Task: estimate the PET-MAD-S 1.6+D3(BJ) (machine-learned potential) result for cadmoindite (CdIn2S4).
Answer: heat of formation -0.9 eV atom⁻¹

Q: What does GGA-PBE give for wurtzite BeS?
A: The heat of formation is -1.1 eV atom⁻¹.
Measurements on BeS (F-43m) find a formation enthalpy of -56.1 kcal/mol, or -1.22 eV/atom (298 K).

Task: estimate the MS2 result for β-TaNO (space group P21/c) (remark: doubtful: it includes the strain energy of another functional's geometry).
Answer: heat of formation -2.0 eV atom⁻¹

Q: What does GGA-PBE give for V3CP (space group Cmcm, No. 63)?
A: The heat of formation is -0.7 eV atom⁻¹.

Task: estimate the SevenNet-0 (machine-learned potential) result for PbCaZrSnO6 (space group F-43m, No. 216).
Answer: heat of formation -2.3 eV atom⁻¹

Task: estimate the GGA-PBE result for LaPO4 (space group Cmcm, No. 63) (remark: doubtful: it includes the strain energy of another functional's geometry).
Answer: heat of formation -2.5 eV atom⁻¹
Experimentally, LaPO4 (monoclinic, P21/c) has a formation enthalpy of -1912.5 kJ/mol (298 K).

Task: estimate the MACE-MPA-0 (machine-learned potential) result for TaVN2 (space group Cm, No. 8) (remark: doubtful: it relaxed to a cell whose proportions differ from the given one's by over 8%).
Answer: heat of formation -0.9 eV atom⁻¹

Q: What does r²SCAN+D3(BJ) give for HfZrTi2Se8 (space group P2/m)?
A: The heat of formation is -1.4 eV atom⁻¹.

Task: estimate the PBE+U result for CsCr4O8 (space group I4/m, No. 87).
Answer: heat of formation -2.1 eV atom⁻¹

Task: estimate the GGA-PBEsol result for Si2GeSn (space group P-4m2).
Answer: heat of formation 0.1 eV atom⁻¹

Task: estimate the r²SCAN+D3(BJ) result for B4N3As (space group P-6m2, No. 187).
Answer: heat of formation 0.1 eV atom⁻¹

Task: estimate the GGA-PBE result for Ba2HfZrO6 (space group P4/mmm, No. 123).
Answer: heat of formation -3.3 eV atom⁻¹